formula & case & functional & remark & result \\
\hline
CH3OH* → CH3O* + H* on Ni(111) & - & optB88-vdW//rev-vdW-DF2 & not checked against measurements & energy of reaction with all species adsorbed separately -0.56 eV \\
surface reaction BHN(C(CH3)(NCH3))(CH3)(ads) → Me-amd(ads) + BH(ads) on Cu(111) & Me-amd: N,N'-dimethylacetamidinate & rev-vdW-DF2 & not checked against measurements & energy of reaction with all species adsorbed separately 0.93 eV \\
amorphous HfO2 with 6.7 OH per nm² & reaction C4H12NSi* + H2 → C4H13NSi + H* at a full inhibitor layer of bis(dimethylamino)dimethylsilane (bound by SiMe2(NMe2)2 + H* → SiC4H12N* + C2H7N; 1.7 per nm²), 1.19 nm² cell & r2SCAN+rVV10 & this method missed its lab check on layers' densities and losses; one patch of a glass that a learned potential made & net reaction energy with reactants and products at infinite separation 2.02 eV \\
scission of surface-bound Al(C2H5)Br into surface-bound AlBr and C2H5 on the Al/Sc termination of Al3Sc(111) & - & rev-vdW-DF2 & this method puts whole depositions too far uphill & energy of reaction with all species adsorbed separately 0.31 eV \\
breakdown of the cyclopentadienyl complex Al(N(CH3)2)2(Cp) into Al(N(CH3)2)(Cp) and N(CH3)2 (all adsorbed) on the aluminum/rhodium-terminated (110) face of RhAl & - & optB88-vdW//rev-vdW-DF2 & this method puts whole depositions too far uphill & energy of reaction with all species adsorbed separately -0.18 eV \\
NH2/NH-terminated amorphous Si3N4 (4.3 NH2/nm², 4.3 NH/nm²) & reaction [C5H7O2]* + Ru(C6H6)(chd) → [C5H7O2]Ru(C6H6)* + chd (Ru(C6H6)(chd) = (benzene)(1,3-cyclohexadiene)ruthenium) at a full inhibitor layer of acetylacetone (enol) (bound by Hacac + NH2* → C5H7O2* + NH3; 3.4 per nm²), 1.16 nm² cell & r2SCAN+rVV10 & not checked against measurements; its edge-sharing tetrahedra may be unusually reactive; one patch of a glass that a learned potential made; the slab has a lower form & net reaction energy with reactants and products at infinite separation 2.78 eV \\
reaction of adsorbed Al(CH3)3 with adsorbed RuF5 to form adsorbed Al(CH3)3F and RuF4 on Ru(0001) & - & optB88-vdW//rev-vdW-DF2 & this method puts whole depositions too far uphill; a bond is so stretched that an adsorbate may be little more than its pieces; a pose with a barely broken bond is lower & energy of reaction with all species adsorbed separately -1.84 eV \\
otherwise H-covered Si(110) & reaction SbCl3(g) → SbCl2* + Cl* (dissociative adsorption) at two bonded surface atoms (bare Si and bare Si), 1.25 nm² cell & HSE06-D3(BJ)//r2SCAN+rVV10 with a CCSD(T) cluster correction & not checked against measurements & reaction energy from separated reactants to product -3.10 eV \\
W(110) with 0.9 F/nm² on the terrace & etch step *WOF3 + *F → WOF4(g) (the W is an adatom, and takes F from the terrace), 1.13 nm² cell & rev-vdW-DF2//r2SCAN+rVV10 & not checked against measurements & E_rxn to the isolated products 3.47 eV; surface reaction energy before product desorption 0.66 eV; desorption energy (E_des) of the gas-phase product 2.81 eV \\
dissociation of adsorbed CH3NCH2 into adsorbed CH3N and CH2 on the Al-terminated Al3Ta(110) surface & - & rev-vdW-DF2 & not checked against measurements & energy of reaction with all species adsorbed separately -0.70 eV \\
CH2CHCH* → CH2CHC* + H* on Ir(211) & - & rev-vdW-DF2 & not checked against measurements & energy of reaction with all species adsorbed separately -0.29 eV \\
reaction Ru(EtCp)2* → Ru(EtCp)* + (EtCp)* on Al-terminated RuAl(100) & - & RPBE//rev-vdW-DF2 & this method puts whole depositions too far uphill & energy of reaction with all species adsorbed separately -1.42 eV \\
the reaction CH2CCCHCHC* → CHCCCHCHC* + H* on Ni/Si-terminated NiSi(111) & - & r2SCAN+rVV10//rev-vdW-DF2 & not checked against measurements & energy of reaction with all species adsorbed separately -0.09 eV \\
Ni(CO)3* → Ni(CO)2* + CO* on Ni-terminated δ-Ni2Si(100) (b < a < c) & - & r2SCAN+rVV10//rev-vdW-DF2 & this method puts whole depositions too far uphill & energy of reaction with all species adsorbed separately -0.23 eV \\
GaN(0001) with 75% of the surface Ga atoms terminated by OH and 25% by H2O & etch step *Ga + *OH + HI(g) → *Ga-I + H2O(g) (HI turning OH into H2O), 1.05 nm² cell & ωB97M-V//r2SCAN+rVV10 & not checked against measurements; the polar slab has an unscreened field; the surface is metastable, as it has a lower form & reaction energy ΔE = E(separated products) − E(separated reactants) -0.67 eV \\
α-cristobalite SiO2(101) with 4.9 single silanols per nm² & etch step (*O)2HfF2 + H2O(g) → (*O)HfF2(OH) + *OH (H2O breaking the Hf-O back bond; once the site has reacted with 1 HF; Hf in place of the reacting Si atom; the site also has a dative bond to *OH), 1.63 nm² cell & r2SCAN+rVV10 & not checked against measurements; other bonds change too & energy change on forming the product from the separated reactants at the most favourable site identified -0.33 eV \\
the reaction AlH* → Al* + H* on Al/Co-terminated CoAl(110) & - & optB88-vdW//rev-vdW-DF2 & this method puts whole depositions too far uphill & energy of reaction with all species adsorbed separately -0.16 eV \\
amorphous TiO2 with 4.1 OH/nm² & reaction [C4H10O3P]H* + Hf(NMe2)4 → [C4H10O3P]Hf(NMe2)3* + HNMe2 (Hf(NMe2)4 = tetrakis(dimethylamido)hafnium) at a full inhibitor layer of butylphosphonic acid (bound by BuPO3H2 + OH* → PC4H10O3* + H2O; 3.4 per nm²), less one molecule per cell,, 1.46 nm² cell & rev-vdW-DF2//r2SCAN+rVV10 & not checked against measurements; one patch of a glass that a learned potential made; the reference layer relaxed to a lower form & E(adsorbed products) − E(separated reactants) -2.12 eV; net reaction energy with reactants and products at infinite separation -1.59 eV \\
dissociation of adsorbed SiH2N(CH3)2 into adsorbed N(CH3)2 and SiH2 on the Si-terminated NbSi2(10-12) surface & - & RPBE//rev-vdW-DF2 & not checked against measurements & energy of reaction with all species adsorbed separately -0.13 eV \\
otherwise H-covered Si(001)-2×1, with its top three layers of Ge & reaction Cl* + H* → HCl(g) (recombinative desorption) at the two atoms of one dimer (Ge-Cl and Ge-H), 2.36 nm² cell & HSE06-D3(BJ)//r2SCAN+rVV10 & not checked against measurements & energy of reaction to the separated products 2.08 eV; ΔE_rxn (adsorbed products, before desorption) 1.74 eV; E_des of the gaseous product 0.34 eV \\
the reaction SiBrCl* → SiBr* + Cl* on Si-terminated C54-TiSi2(111) & - & optB88-vdW//rev-vdW-DF2 & not checked against measurements & energy of reaction with all species adsorbed separately 0.21 eV \\
bare (110) face of molybdenum & reaction MoO2Cl2 → MoO2Cl* + Cl* at a full inhibitor layer of pivalic acid (bound by tBuCOOH → C5H9O* + O* + ½ H2; 2.6 per nm²), less one molecule per cell,, 1.54 nm² cell & optB88-vdW//r2SCAN+rVV10 & not checked against measurements & E(adsorbed products) − E(separated reactants) -4.46 eV \\
transfer of one N(CH3)2 group from adsorbed Ta(N(CH3)2)3 to the Si-terminated TaSi2(10-12) surface to leave adsorbed Ta(N(CH3)2)2 & - & RPBE//rev-vdW-DF2 & this method puts whole depositions too far uphill & energy of reaction with all species adsorbed separately -0.43 eV \\
elementary step Ta(CH3)(NH2)Cl2* → Ta(CH3)(NH)Cl2* + H* on the N-terminated (10-11) surface of ε-phase TaN & - & rev-vdW-DF2 & this method puts whole depositions too far uphill & energy of reaction with all species adsorbed separately -1.24 eV \\